First-principles data

Formula, System, Functional, Result
gaseous Al(NMe2)2, name: bis(dimethylamido)aluminium, ωB97M-V//ωB97X-D3(BJ), Al 3s share of the extra electron's orbital in the relaxed anion 41 %; Al 3p share of the extra electron's orbital in the relaxed anion 34 %; N 2p share of the extra electron's orbital in the relaxed anion 11 %; share of the extra electron's orbital in the relaxed anion that lies outside the free atoms' occupied shells 5 %; root-mean-square radius of the extra electron's orbital in the relaxed anion 2.1 Å
gaseous Al(OEt)2, name: diethoxoaluminium, ωB97M-V//ωB97X-D3(BJ), Al 3s share of the extra electron's orbital in the relaxed anion 50 %; Al 3p share of the extra electron's orbital in the relaxed anion 28 %; O 2p share of the extra electron's orbital in the relaxed anion 10 %; share of the extra electron's orbital in the relaxed anion that lies outside the free atoms' occupied shells 5 %; root-mean-square radius of the extra electron's orbital in the relaxed anion 1.9 Å
gaseous AlMeBr, name: bromo(methyl)aluminium, ωB97M-V//ωB97X-D3(BJ), Al 3s share of the extra electron's orbital in the relaxed anion 40 %; Al 3p share of the extra electron's orbital in the relaxed anion 27 %; C 2p share of the extra electron's orbital in the relaxed anion 12 %; Br 4p share of the extra electron's orbital in the relaxed anion 8 %; share of the extra electron's orbital in the relaxed anion that lies outside the free atoms' occupied shells 7 %; root-mean-square radius of the extra electron's orbital in the relaxed anion 2.1 Å